We ran DFT (PBEsol) on chalcopyrite TlAgTe₂ (fixed AgInTe₂ cell) and found that its compression modulus is 48 GPa. We ran r2SCAN meta-GGA on TaLa₄As₂Te (P2/m) and found that its compression modulus is 60 GPa. We ran MACE-MPA-0 (machine-learned potential) on Ni₆Fe₅Ge (C2/m) and found that its compression modulus is 176 GPa. When Cu₃NiPt₂ (C2/m) is calculated with r2SCAN meta-GGA, the compression modulus is 210 GPa. When CoRu₄ (Immm) is calculated with PET-OMat-S (machine-learned potential), the compression modulus is 261 GPa. When AlLa₂Si₂ (Immm) is calculated with DFT (PBEsol), the compression modulus is 76 GPa. We ran r2SCAN meta-GGA on AlCdCu₄ (C2/m) and found that its compression modulus is 130 GPa. When tetramanganese nitride (Mn₄N) (Pm3̄m) is calculated with SevenNet-0 (machine-learned potential), the compression modulus is 245 GPa. When W₂ZrSe₈ (P3̄m1) is calculated with GFN1-xTB (tight binding), the compression modulus is 32 GPa. We ran GFN1-xTB (tight binding) on ordered Sn₀.₂Ge₀.₂Si₀.₆ (C2/m) and found that its compression modulus is 77 GPa. We ran SevenNet-l3i5 (machine-learned potential) on Ti₂YLiO₆ (R3) and found that its compression modulus is 114 GPa. We ran rev-vdW-DF2 on SeOCl₂ (P2₁/m) (remark: doubtful: it relaxed to a cell whose proportions differ from the given one's by over 8%) and found that its compression modulus is 10 GPa.